crystal & symmetry & system & functional & remark & result \\
\hline
trigonal Ta3BaK2O9 & P-3m1 & Zr substituting for Ta (Zr_Ta) (site 2 of 2), 1 out of 6 & DFT (LDA) & - & DOS within ~0.4 eV of EF 0.117 states/eV per atom \\
monoclinic CrLaOSe2 & C2/m & - & DFT-r2SCAN & - & DOS within ~0.4 eV of EF 0.071 states/eV per atom; spin polarisation near the Fermi level 63.07 %; largest local magnetic moment (spin contribution) 3.082 μ_B \\
Ta3Al & Cmcm & (001) surface, 9.3 Å film & DFT-HSE06 & - & DOS within ~0.2 eV of EF 0.533 states/eV per atom \\
orthorhombic Mg5Sb (100) surface & Cmmm & 4.4 Å thick film & DFT-PBEsol & - & workfunction 3.90 eV \\
CsAcS2 & R-3m & (11-20) surface, 4.4 Å film & HSEsol & - & ionization energy 5.05 eV \\
trigonal AsTe2 & P-3m1 & - & DFT-r2SCAN & doubtful & mean Fermi velocity ⟨vF⟩ 9.320 10⁵ m/s \\
cubic IrMoZrHf & F-43m & - & HISS & - & DOS within ~0.4 eV of EF 0.629 states/eV per atom \\
tetragonal Ti2GeO6 (001) surface & P4_2/mnm & 4.4 Å thick film & DFT-r2SCAN & - & ionization energy 5.27 eV \\
HfSc2Ru4In & C2/m & - & DFT-HSE06 & - & DOS within ~0.4 eV of EF 0.455 states/eV per atom; energy of mixing ΔE_mix (reference states: Hf3Ru4In and Sc3Ru4In, both in space group R-3m) -24.44 meV per atom \\
tetragonal ZnLa8 & I4/mmm & - & DFT-PBEsol & - & DOS within ~0.2 eV of EF 1.466 states/eV per atom; Voigt–Reuss–Hill shear modulus 11.90 GPa; Hill-averaged Young's modulus 31.49 GPa; elastic modulus C11 53.41 GPa; elastic modulus C12 18.24 GPa; elastic modulus C13 19.25 GPa \\
trigonal SnGeTe3 & P-31m & neutral Sn vacancy (V_Sn), vs. pure elements, 30 atoms/cell & DFT (LDA) & - & formation enthalpy 1.73 eV \\
monoclinic Pt4Cr & C2/m & Au substituting for Pt (Au_Pt) (site 1 of 2), 1 out of 24 & DFT-r2SCAN & - & DOS within ~0.4 eV of EF 1.086 states/eV per atom; spin polarisation near the Fermi level 0.30 %; net spin magnetization integrated over the cell 0.424 μ_B; largest local magnetic moment (spin contribution) 3.208 μ_B \\
tetragonal AlNi3Ca2Si4 & P-4m2 & neutral Si vacancy (V_Si) (site 3 of 3), 30-atom host supercell & DFT-HSE06 & - & DOS within ~0.4 eV of EF 0.353 states/eV per atom \\
rhombohedral Sn4AgRh2 (10-11) surface & R-3m & 7.3 Å thick film & DFT-r2SCAN & - & DOS within ~0.2 eV of EF 0.491 states/eV per atom \\
orthorhombic GaZnMg6 & Amm2 & neutral Mg vacancy (V_Mg) (site 2 of 4), vs. pure elements, 32 atoms/cell & DFT-PBEsol & - & formation enthalpy 0.54 eV \\
tetragonal Al3In3Y2N8 & P-4 & neutral antisite In on the Al sublattice (In_Al) (site 1 of 2), 32-atom host supercell & DD-PBE0 & - & calculated largest Eg near the Fermi energy 2.220 eV; calculated HOMO-LUMO gap 2.220 eV \\